Calculated properties

Formula & Symmetry & Case & Method & Remark & Result \\
\hline
SrLaAgSe$_3$ & P2$_1$/m, No. 11 & (001)-oriented surface, t$_{film}$ = 9.7 Å & DFT (r2SCAN) & doubtful: it includes the strain energy of another functional's geometry & E$_{surf}$ 0.40 J/m² \\
La$_4$AgIn & P4/mmm, No. 123 & (110)-oriented surface, t$_{film}$ = 5.5 Å & hybrid DFT (HSE06) & - & vacuum work function 3.15 eV \\